DFT results

crystal  functional  remark  r_max(Co–C), adsorbate-internal bonds [Å]  C–C bond distance in the adsorbate [Å]  C-O bond length of the adsorbed species [Å]
Co(CH₂CHCH₂)(CO)₃ surface species on a CoSi₂(111) slab with silicon termination  rev-vdW-DF2  an adsorbed state has a lower form, perhaps behind a barrier  2.11  1.41  1.15